Computed values

r2SCAN gives a neutral Nd vacancy in Nd2Co3Al9 (Cmcm) (Nd-rich) a defect formation enthalpy ΔH_f of 3.12 eV.